Simulation summary

formula & space group & theory & result \\
\hline
Hf2Rh2Ag & P4/mbm & DFT-r2SCAN & resistivity times mean free path along worst axis 20.2 ×10⁻¹⁶ Ω m² \\
scheelite-type LuVO4 & I41/a & DFT-r2SCAN & elastic constant (C11) 281 GPa; elastic constant (C12) 134 GPa; elastic constant (C13) 108 GPa; elastic constant (C33) 237 GPa; elastic constant (C44) 62.1 GPa; elastic constant (C66) 75.1 GPa \\
Y6PtP2Se3 & C2/m & DFT-r2SCAN & absorption of a small sphere in water (400 to 700 nm) 13 μm²/μm³; absorption of a small sphere in water (700 to 1350 nm) 17 μm²/μm³ \\
PbRb6Br8 & R-3, #148 & r2SCAN+rVV10 & nearest neighbours (Pb–Br) 3.03 Å; nearest neighbours (Rb–Br) 3.41 Å \\
Am2ON & R-3m, #166 & DFT-r2SCAN & colour CIELAB (L*) 61; colour CIELAB (a*) -5; colour CIELAB (b*) 6; colour CIELAB (C*) 8 \\
InCs4SbBr12 & P4/mmm, #123 & r2SCAN+rVV10 & electrons per atom (filled shells, Cs 5p) 6.0; band centre from the valence band top (filled shells, Cs 5p) -6.75 eV; electrons per atom (filled shells, In 5s) 0.9; band centre from the valence band top (filled shells, In 5s) -5.27 eV; electrons per atom (filled shells, In 5p) 1.5; electrons per atom (filled shells, Sb 5s) 1.4 \\
PaFeCoO6 & P42nm, #102 & r2SCAN+U & formation energy -2.2 eV per atom \\
IrNi & P-6m2, #187 & DFT-r2SCAN & interband ε2 (0.5 eV) 74; interband ε2 (0.75 eV) 60; interband ε2 (1 eV) 55; interband ε2 (1.25 eV) 51; interband ε2 (1.5 eV) 43; interband ε2 (2 eV) 35 \\